Formula  Space group  Case  Method  Remark  Result
IrTi<sub>3</sub>O  Cmcm, orthorhombic  point defect Pb<sub>Ir</sub>, 1 in 6  PBEsol+DMFT  -  highest long-lived on-site d-electron moment in the paramagnetic (PM) phase 0.201 μ_B; largest instantaneous d-shell magnetic moment 1.630 μ_B
InRuNb<sub>6</sub>  Pm-3, cubic  -  HSE06  -  electronic DOS in a window of about ±0.4 eV centered on the Fermi energy 0.567 states/eV per atom
Nb4MoGe3  I4/mcm  (101) surface, 11.3 Å film  GGA-PBEsol  -  WF 4.1 eV
α-PbO  -  point defect Nb<sub>Pb</sub>, 1 in 16  r2SCAN+rVV10  -  unit-cell edge length a 3.998 Å; c-axis lattice parameter 4.825 Å; ⟨d⟩ from the doped site to its 4 NNs 1.955 Å; volume change per atom -3.035 %
Al<sub>3</sub>V<sub>5</sub>  C2/m, monoclinic  point defect Nb<sub>V</sub> (next to 4 Al and 8 V), 1 in 20  HSE03+SOC  -  electronic DOS in a window of about ±0.4 eV centered on the Fermi energy 0.590 states/eV per atom
Al<sub>4</sub>Ga<sub>4</sub>N<sub>7</sub>P  Pm, monoclinic  point defect Si<sub>Al</sub> (site 1 of 4), 1 in 8  LDA  doubtful: it includes the strain energy of another functional's geometry  substitutional energy 1.7 eV
Pt<sub>2</sub>Ti<sub>2</sub>S<sub>3</sub>Se<sub>5</sub>  Pm, monoclinic  -  rVV10  -  electronic DOS in a window of about ±0.4 eV centered on the Fermi energy 0.309 states/eV per atom
LiCs<sub>2</sub>Sb  Cmcm, orthorhombic  -  GGA-PBEsol  -  VRH shear modulus G 5.48 GPa; E<sub>Hill</sub> 14.39 GPa; VRH Poisson's ratio 0.312; v<sub>L</sub> (polycrystal) 2.258 km s⁻¹; polycrystalline transverse sound velocity 1.181 km s⁻¹
Cd<sub>3</sub>Mg<sub>2</sub>S<sub>4</sub>Te  I-4m2, tetragonal  point defect Cu<sub>Mg</sub>, 10% Cu  GGA-PBEsol  -  net spin magnetisation per cell 0.998 μ_B; largest local magnetic moment (spin contribution) 0.187 μ_B
TiNb<sub>3</sub>Hf<sub>2</sub>C<sub>6</sub>(100) surface  C2/m, monoclinic  9.5 Å film  r2SCAN+SOC  doubtful: it includes the strain energy of another functional's geometry  γ<sub>surf</sub> 3.6 J/m^2
Cd2HgSe2Te  P3m1  (11-20) surface, 6.6 Å film  r2SCAN+D3(BJ)  -  ionization energy 5.5 eV
Al<sub>3</sub>Au<sub>2</sub>Y<sub>3</sub>  P31m, trigonal  point defect Pd<sub>Au</sub>, 1 in 6  OFR2  doubtful: it includes the strain energy of another functional's geometry  substitutional energy -0.1 eV
GaIn<sub>3</sub>Zn<sub>8</sub>La<sub>4</sub>  Fmm2, orthorhombic  -  SevenNet-0 (machine-learned potential)  -  VRH shear modulus G 8.69 GPa; E<sub>Hill</sub> 24.74 GPa; highest zone-center phonon frequency of the computed cell 188.1 cm^-1; mixing energy relative to LaZn<sub>2</sub>In and LaZn<sub>2</sub>Ga in the Pmma structure 4.253 meV per atom; VRH Poisson's ratio 0.423; v<sub>L</sub> (polycrystal) 3.054 km s⁻¹
BiCuO<sub>3</sub>(001) surface  P2<sub>1</sub>/c, monoclinic  16.7 Å film  HSE06  -  conduction band minimum below the vacuum level 4.4 eV
SnZnCu<sub>2</sub>S<sub>4</sub>  Pmn2<sub>1</sub>, orthorhombic  point defect O<sub>S</sub> (site 3 of 3), 1 in 16  SOGGA  -  calculated maximum gap around the Fermi energy 0.460 eV; calculated gap between the highest occupied and lowest unoccupied levels 0.051 eV
AlAgSiTe<sub>4</sub>  I-4, tetragonal  neutral point defect Al<sub>Si</sub>, 35-atom cell, from the pure elements  r2SCAN+D3(BJ)-ATM  -  formation enthalpy -0.4 eV